Calculations on tetragonal WSi2 (space group I4/mmm) with r2SCAN meta-GGA yield a pressure coefficient dω/dp of the highest optical phonon of 2.4 cm-1/GPa, a mode Grüneisen parameter γ of the highest optical phonon of 1.23, a γ$_{min}$ for phonon modes with ω ≥ 50 cm-1 of 1.23 and an incompressibility of 233 GPa. As measured, WSi2 (I4/mmm) has a bulk modulus of 222 GPa.
With r2SCAN+rVV10, we obtain for SrCa$_2$Bi$_2$ (space group P$\bar{3}$m1, no. 164) (at 300 K) a lattice contribution to the thermal conductivity parallel to a of 2.5 W/m·K, a LTC along the b-axis of 2.5 W/m·K and a lattice thermal conductivity along the c axis of 2.7 W/m·K.
With r2SCAN+U, we obtain for clinopyroxene NaFeGe$_2$O$_6$ (at 600 K) a lattice contribution to the thermal conductivity parallel to a of 1.7 W/m·K, a LTC along the b-axis of 1.9 W/m·K and a lattice thermal conductivity along the c axis of 2.4 W/m·K.
Calculations on La4YN5 (space group I4) with r2SCAN + spin-orbit coupling (remark: The undoped crystal's own electrons and holes change the coefficient by 10 μV/K or more up to 10¹⁹ per cm³ at 600 K and up to 10²⁰ at 900 K, and the second set's often at heavier doping and lower temperature too. Those values, of which some even have their sign reversed, hang on the gap, and on giving electrons and holes the same relaxation time. r2SCAN usually makes a gap too narrow. HSE06 gives these bands a gap of 0.92 eV) yield an intrinsic σ/τ along the a axis at room temperature of 0.00041 ×10¹⁸ per Ω m s, an intrinsic σ/τ along the a axis at 600 K of 0.11 ×10¹⁸ per Ω m s, an intrinsic σ/τ along the a axis at 900 K of 0.93 ×10¹⁸ per Ω m s, an undoped electrical conductivity over relaxation time along the c axis at room temperature of 0.00016 ×10¹⁸ per Ω m s, an undoped electrical conductivity over relaxation time along the c axis at 600 K of 0.044 ×10¹⁸ per Ω m s and an undoped electrical conductivity over relaxation time along the c axis at 900 K of 0.36 ×10¹⁸ per Ω m s.
With HSE06 + spin-orbit coupling, we obtain for holes in the valence band of BaCa$_2$S$_3$ (space group P$\bar{3}$m1, no. 164) a maximum PF/τ at room temperature with a Seebeck coefficient of at least 100 μV/K in magnitude of 7.3 ×10¹⁰ W/(m K² s).
With r2SCAN + spin-orbit coupling, we obtain for electron transport in olivine-type LiScSiO$_4$ a maximum power factor divided by relaxation time at room temperature of 14 ×10¹⁰ W/(m K² s), a maximum power factor divided by relaxation time at 600 K of 25 ×10¹⁰ W/(m K² s) and a maximum power factor divided by relaxation time at 900 K of 28 ×10¹⁰ W/(m K² s).
With r2SCAN+rVV10, we obtain for SbSe2 (space group C2/m) a largest phonon frequency in the Brillouin zone of 261 cm⁻¹, a ⟨ω$_{ph}$⟩ of 122 cm⁻¹, a T$_D$ derived from the average phonon frequency of 234 K, a largest gap in the vibrational density of states (VDOS) of 24 cm⁻¹, a zero-point energy correction of 22.7 meV/atom and a gravimetric heat capacity at constant volume (298 K) of 0.258 J/(g K).
Calculations on HgCd$_7$Te$_8$ (space group F$\bar{4}$3m, no. 216) with r2SCAN+rVV10 yield a root-mean-square displacement of Hg along one axis at 0 K of 0.048 Å, a root-mean-square displacement of Cd along one axis at 0 K of 0.049 Å and a root-mean-square displacement of Te along one axis at 0 K of 0.043 Å.
Calculations on Ca2La2MgTi3O12 (space group P1) with r2SCAN meta-GGA yield a largest longitudinal component of the piezoelectric stress tensor in any direction of 4.77 C/m2, a maximum longitudinal piezoelectric strain coefficient of 22.3 pC/N, a maximum shear piezoelectric coefficient d of 32.2 pC/N, a magnitude of the hydrostatic piezoelectric strain constant of 19.7 pC/N, a longitudinal piezoelectric g constant maximised over direction of 35.2 mV m/N and a max. thickness-mode k² of 12.4 %.
With r2SCAN meta-GGA, we obtain for ferroelectric lithium metatantalate a pressure coefficient dω/dp of the highest optical phonon of 3.1 cm-1/GPa, a mode Grüneisen parameter γ of the highest optical phonon of 0.46, a γ$_{min}$ for phonon modes with ω ≥ 50 cm-1 of 0.46 and an incompressibility of 133 GPa. Experiment gives it a bulk modulus of 124.6 GPa (single crystal, 298 K, constant E, Reuss value from measured single-crystal elastic constants).
Calculations on Ba$_5$Bi$_2$O$_{10}$ (space group Cc, no. 9) with r2SCAN meta-GGA yield a Raman shift Δν̃ of the most intense peak of 624 cm⁻¹, an area percentage of the strongest Raman peak of 31, a differential Raman cross section per unit volume of the strongest line of 960 ×10⁻⁹ per cm per sr, a spectrally integrated Raman efficiency (all bands) of 3200 ×10⁻⁹ per cm per sr and an orientationally averaged clamped-ion permittivity of 4.10.
Calculations on In5As3Se3 (space group Pmm2) with HSE06 + spin-orbit coupling yield a number density of carriers of each sign without doping at 600 K of 4.3e+15 cm^-3 and a number density of carriers of each sign without doping at 900 K of 1.3e+17 cm^-3.